Calculated properties

phenol adsorbed on bare monoclinic ZrO2(-111), not dissociated, surface concentration 0.75E14 cm-2
functional: r2SCAN+rVV10
remark: at best metastable, as a reacted form is lower in r2SCAN+rVV10
adsorption energy, defined as E(adsorbate/surface) − E(surface) − E(free adsorbate): -1.64 eV

amorphous indium gallium zinc oxide with an atomic ratio of In:Ga:Zn = 2:1:3, Ga atom (bonded to 4 O at 1.82 to 1.89 Å), defect-free, melt-quenched sample 5
functional: LAK on r2SCAN geometries
remark: such values missed their lab check; a learned potential made the glass; the sign means little, as η is near 1
quadrupole interaction constant C_Q of the ⁷¹Ga nucleus: -14.6 MHz

monoclinic HfO2 [P21/c], Mg on Hf's site next to Mg on Hf's site, charge -2, atom: Mg with 6 O at 2.05 to 2.32 Å, part of the defect
functional: HSE06 ΔSCF on r2SCAN geometries
remark: such values missed their lab check, which had only other elements; the frozen core may make Mg's shifts 10 to 20% too large
Mg 2p XPS chemical shift vs. Mg on the Hf site (q = -2): 0.15 eV

wurtzite GaN [P63mc], W on Ga's site, charge +1, 2 unpaired electrons, no free-carrier scattering, 1e20 defects/cm³
functional: r2SCAN + T-matrix and Boltzmann transport
remark: this method missed its lab check on dopants that give free carriers; the defect's scattering is probably a little low; leaves out scattering by the defect's spin or reorientation
phonon thermal conductivity normal to the c-axis at 300 K: 96.6 W/mK
c-axis lattice thermal conductivity κ$_{L}$ at 300 K: 92.0 W/mK

ZnTe (F-43m) with Al on 6.25% of the Zn sites (1.1×10²¹ cm⁻³), periodic array of neutral dopants, at the undoped r2SCAN+rVV10 lattice, no spin-orbit coupling
functional: HSE06 on r2SCAN geometries
remark: this method missed its lab check; the sampled k-points may miss some valleys
increase in the absorption threshold energy on adding the same number of electrons to the undoped host in jellium: 0.785 eV
m*$_{opt}$ (undoped host + jellium, same electron concentration): 0.275 m₀
unscreened ω$_{p}$ of the jellium-compensated pristine host at equal electron concentration: 2.36 eV

SiO$_{2}$/Al$_{0.25}$Ga$_{0.75}$N (polar faces), O atom (bonded to 1 Si at 1.64 Å and 2 Ga at 1.95 to 2.10 Å; 2.1 Å from the defect's centre; 0.6 Å into the amorphous SiO2 from the interface at the metal face (0001) of Al0.25Ga0.75N) at a Ga dangling bond (backed by three N) (charge +1; 0.7 Å into the Al0.25Ga0.75N from the interface at the metal face (0001) of Al0.25Ga0.75N) in a stack
functional: PBEsol ΔSCF on HSE06 geometries
remark: atoms' shifts narrowly missed their lab check; one small model of the interface
ΔBE (O 1s, same atom, with defect minus without): 1.38 eV
O 1s ΔBE, initial-state part (with defect minus without, same atom): 1.77 eV
ΔE$_{B}$^final(O 1s), screening term only, vs. the same atom without the defect: -0.39 eV

transition state on the gas-phase abstraction pathway from Nb(CH$_{3}$)$_{3}$Cl$_{2}$ + O to Nb(CH$_{2}$)(CH$_{3}$)$_{2}$Cl$_{2}$ + OH, via the spin-triplet route
functional: ωB97X-D3(BJ)
absolute value of the imaginary frequency: 1410 cm^-1
total Hirshfeld charge of the reactant 1 fragment: 0.09 e
α minus β electron population on the first reactant's atoms: 0.53

V_O with added N near the a-Al$_{2}$O$_{3}$/a-InGaZnO$_{4}$ interface, 0.4 Å deep in a-Al$_{2}$O$_{3}$, measured from interface 2
functional: HSE06
remark: one site in one model
total spin magnetic moment (q = +5): 0.00 μB
nearest-neighbor distance of the N atom, to O, charge state +5: 1.193 angstrom
partial charge of the nitrogen atom from intrinsic atomic orbitals, charge state +5: 0.37 e

0.25 ML O(fcc)/Ir(111)-(2×2), surface Ir atom (bonded to 9 Ir, and to O of the adsorbate; 1.2 Å below the adsorbate-free surface's top heavy atom) beside intact adsorbed EtCOOH, adsorbate coverage of 0.98 per nm²
functional: r2SCAN ΔSCF on r2SCAN+rVV10 geometries
remark: its lab check passed, but had no case like this; at best metastable, as a reacted form is lower
Ir 4f7/2 BE (vs. E$_{F}$, one-point calibration to experiment): 60.54 eV
Ir 4f7/2 binding energy shift relative to the substrate peak: -0.27 eV
Ir 4f7/2 BE shift from the substrate line (initial-state part only): -0.31 eV
final-state (screening) contribution to the Ir 4f7/2 binding energy shift from the substrate line: 0.04 eV

H-covered Si(110), reaction H* + H* → H2(g) (recombinative desorption) at two top atoms that face each other across a trough (Si-H and Si-H), 1.25 nm² cell
functional: r2SCAN+rVV10
zero-point correction to the activation barrier: -0.10 eV
zero-point energy correction to the reaction energy to the separated products: -0.16 eV

amorphous In-Ga-O with In:Ga = 1:2, O atom (bonded to 3 Ga at 1.86 to 1.92 Å), defect-free, melt-quenched sample 5
functional: LAK on r2SCAN geometries
remark: such values missed their lab check; a learned potential made the glass
¹⁷O quadrupolar coupling constant C_Q: 6.23 MHz

tetragonal (P42/nmc) HfO2 with Lu on 6.25% of the cation sites and compensating vacancies on 1.56% of the O sites, clamped to the polar phase's (111) plane at +2% biaxial strain, in its own lowest orientation, one quasi-random Hf30Lu2O63 cell
functional: r2SCAN
remark: not checked against measurements; the tetragonal cell is distorted, and is tetragonal only on average
smallest of the three pseudocubic lattice parameters: 5.099 angstrom
second-longest pseudocubic lattice parameter: 5.109 angstrom
longest pseudocubic lattice parameter: 5.217 angstrom